Within DFT (r2SCAN), Zn6Au6Ca in P6/mmm is found to have a L* of 89, a color coordinate a* of 1, a CIELAB b* of 3 and a CIELAB chroma of 3. AlRh4MgSc2 in P4/mmm was studied in DFT (r2SCAN), where its L* equals 75, its color coordinate a* equals 12, its CIELAB b* equals 7 and its CIELAB chroma equals 14. Within DFT (r2SCAN), TaCoAu in I4mm is found to have a L* of 79, a color coordinate a* of 0.00, a CIELAB b* of -1 and a CIELAB chroma of 1. Within DFT (r2SCAN), V6ScGe6 in P6/mmm is found to have a L* of 74, a color coordinate a* of 2, a CIELAB b* of 3 and a CIELAB chroma of 3. Au3Ag in Cmmm was studied in DFT (r2SCAN), where its L* equals 87, its color coordinate a* equals 10, its CIELAB b* equals 32 and its CIELAB chroma equals 33. Within DFT (r2SCAN), GaZnCu2S4 in I-42m is found to have a L* of 41, a color coordinate a* of 3, a CIELAB b* of -13 and a CIELAB chroma of 13. Nb2TaSb in P42/mmc was studied in DFT (r2SCAN), where its L* equals 80, its color coordinate a* equals -2, its CIELAB b* equals -1 and its CIELAB chroma equals 2. Within DFT (r2SCAN), NbZr2Ge6 in C222 is found to have a L* of 80, a color coordinate a* of 0.00, a CIELAB b* of -1 and a CIELAB chroma of 1. ZnNiHf in P-62m was studied in DFT (r2SCAN), where its L* equals 80, its color coordinate a* equals -1, its CIELAB b* equals -1 and its CIELAB chroma equals 2. Al5CoMn in P4/mmm was studied in DFT (r2SCAN), where its L* equals 77, its color coordinate a* equals 3, its CIELAB b* equals 1 and its CIELAB chroma equals 3. SnCr4GeN2 in P-6m2 was studied in DFT (r2SCAN), where its L* equals 77, its color coordinate a* equals 2, its CIELAB b* equals 4 and its CIELAB chroma equals 4. Ag2CuSr6 in C2/m was studied in DFT (r2SCAN), where its L* equals 87, its color coordinate a* equals -2, its CIELAB b* equals 16 and its CIELAB chroma equals 16.